Crystal, Space group, Case, Theory, Remark, ΔHf [eV per atom]
Zn2Cd4Se3S3, Pc, 2:2 superlattice, PET-OMAD-S (machine-learned potential), -, -0.62
Pt3Sb, I4/mmm, -, DFT-PBE, -, -0.19
Si6GeCSn4, P-4m2, 1:1 superlattice, DFT-PBEsol, -, 0.37
MoZr2HfC2N2, Pm, 2:2 superlattice, DFT-r2SCAN, -, -0.86
GaAlY2N4, P3m1, 1:1 superlattice, DFT-PBEsol, -, -1.09
ordered ZnS0.5Te0.5, P3m1, -, DFT-PBE, -, -0.57
Ni2RuPtSi2Ge2, P1, 2:2 superlattice, revPBE, doubtful: it includes the strain energy of another functional's geometry, -0.43
NbMoS4, P-6m2, -, PBE+D2, doubtful: it includes the strain energy of another functional's geometry, -0.98